Fe₂LaSrBaO₆F in P4/nmm, no. 129 by r2SCAN+U => cell volume per atom 13.9 Å3/atom
CrB-type strontium monogermanide by r²SCAN => K0 42 GPa
In2GaAlAs4 in R3m by DD-r2SCANH with spin-orbit coupling => smallest vertical gap relative to the band gap Eg, both from DD-r2SCANH 0.00 eV
Be₂Ti₄C₅ in P-3m1, no. 164 by r²SCAN => net magnetic moment μ 0.00 Bohr magnetons per atom
w-BN in P63mc by r²SCAN => calculated Eg 5.75 eV [experimental value: BN (phase not stated): band gap = 6.4 eV (300 K, indirect)]
L12 zirconium trialuminide in Pm-3m, no. 221 by r²SCAN => calculated Eg 0.00 eV [experimental value: ZrAl3 (tetragonal, I4/mmm): band gap = 0 eV (a metal, no gap)]
δ′-strontium metasilicate by HSE => calculated smallest direct band-gap energy Eg,dir 6.53 eV
CrRb₄Se₄ in P4₂/nmc, no. 137 by r2SCAN+rVV10 => K0 20 GPa
W₅TiNaSi₁₂N₂₄ in Pm, no. 6 by r2SCAN+rVV10 => K0 102 GPa
ZnBe4Se5 in P21 by r2SCAN+rVV10 => cell volume per atom 18.0 Å3/atom
BiAlAgY₄Ca in Ima2, no. 46 by r²SCAN => mass density 5.52 g/cm3, ΔE vs. competing phases 34 meV per atom, E_coh per atom 3.92 eV atom⁻¹, DOS(EF) 0.64 per eV per atom
Lu2Ir3Al9 in Cmcm by r²SCAN => net magnetic moment μ 0.00 Bohr magnetons per atom
CsNb2AsS2 in P-6m2 by r2SCAN+rVV10 => mass density 6.15 g/cm3, ΔE vs. competing phases 85 meV per atom, E_coh per atom 5.07 eV atom⁻¹, DOS(EF) 0.21 per eV per atom
MgCu₂SiTe₄ in Pmn2₁, no. 31 by r2SCAN+rVV10 => shear modulus 20 GPa, E-modulus 50 GPa
hafnium digermanide in Immm, no. 71 by r²SCAN => enthalpy of formation -0.39 eV atom⁻¹
Sr7Ag7CuHg(AsO4)8 in Cm by r2SCANh => net magnetic moment μ 0.00 Bohr magnetons per atom